{"formula": "C solute atom at the [11̄0]-axis Σ11 symmetric tilt CSL boundary on the (113) plane of fcc Cu", "case": "most stable interstitial site, solute coverage of 1 atom per 0.85 nm²", "xc": "r2SCAN meta-GGA", "remark": "this method missed its lab check", "energy of the segregated solute minus that of the solute on an interstitial site in bulk Cu [eV]": -0.76}